Calculated properties

| formula | space group | system | functional | remark | result |
|---|---|---|---|---|---|
| Y₃ScHg₄ | Im3̄m, no. 229 | - | r2SCAN+SOC | doubtful: it includes the strain energy of another functional's geometry | energy of formation -0.64 eV/atom |
| HfTaSi<sub>4</sub> | F222, No. 22 | - | optB86b-vdW | - | volume 15.3 Å³/atom |
| KNaI<sub>2</sub> | R-3m, No. 166 | +3% biaxial strain in the (0001) plane | GGA-PBEsol | - | energy relative to the unstrained cell 3.640 meV/atom; mean in-plane stress, positive in tension 0.547 GPa |
| Sr<sub>2</sub>ScNbO<sub>6</sub> | I4/m, No. 87 | - | SevenNet-l3i5 (machine-learned potential) | without LO-TO splitting | top optical phonon 786 cm-1 |
| LaBiSc₂O₆ | I4̄2m, no. 121 | - | GGA-PBE | - | density 6.637 g/cm³; mean distance to the nearest neighbour 2.158 Å; lattice constant a 5.721 Å; lattice constant c 8.161 Å; mean distance from the Sc site to its 6 nearest neighbours 2.088 Å |
| HfTiO4 | P-4m2 | on the lattice of HfSnO4 | GGA-PBEsol | - | mean distance to the nearest neighbour 1.995 Å; mean distance from the Ti site to its 4 nearest neighbours 1.973 Å |
| hcp Re | - | +0.8% uniaxial strain along [1-100] | EAM (force field) | - | energy relative to the unstrained cell 1.294 meV/atom; uniaxial stress, positive in tension 3.540 GPa |
| PbSnSSe | R3m, No. 160 | -1% biaxial strain in the (0001) plane | optB88-vdW | - | volume 28.4 Å³/atom |